DFT results

compound & symmetry & system & theory & lowest optical phonon at the zone centre (negative if imaginary) [cm⁻¹] \\
\hline
Th2Au & I4/mcm & - & r2SCAN & 40.58 \\
ZnGeN$_2$ & P3m1, No. 156 & +2.4% uniaxial strain along [11-20] & PET-OMAD-S (machine-learned potential) & 98.01 \\
Si3GeSn2 & I-4m2 & - & PBE & 64.71 \\
NiAs-type NiBi & P63/mmc & -2% uniaxial strain along [0001] & PET-OMAD-S (machine-learned potential) & 95.55 \\
Sr$_2$BiTaO$_6$ & P4/mmm, No. 123 & - & SevenNet-0 (machine-learned potential) & -222.1 \\
rhombohedral Ni$_3$Se$_2$ & - & -0.5% biaxial strain in the (0001) plane & LDA & 161.3 \\
Pb3CGe2 & P3m1 & - & PBEsol & 26.45 \\
NaCdSb & Pnma, No. 62 & +0.8% biaxial strain in the (001) plane & PBEsol & 33.32 \\
Ba2TiNbO6 & P4/mmm & - & MACE-MPA-0 (machine-learned potential) & -99.39 \\
NaLiC$_2$ & Imm2, No. 44 & +2% biaxial strain in the (010) plane & PET-OMAD-S (machine-learned potential) & 150.8 \\
InTe & - & sheet & PBEsol & 30.62 \\
RbPb$_2$O$_6$I & Fm-3m, No. 225 & - & MACE-MPA-0 (machine-learned potential) & -233.6 \\
PbSnZr$_2$O$_6$ & P4/mmm, No. 123 & - & SevenNet-0 (machine-learned potential) & -181.4 \\
GeSi$_2$ & Imma, No. 74 & at 1.5 GPa & LDA & 104.0 \\
HfZrS$_2$Se$_2$ & P-3m1, No. 164 & +3% uniaxial strain along [1-100], other dimensions held & MACE-MPA-0+D3(BJ) (machine-learned potential) & 21.29 \\
WMoS$_3$Te & P3m1, No. 156 & +3% biaxial strain in the (0001) plane & PBE+D3(BJ) & 31.46 \\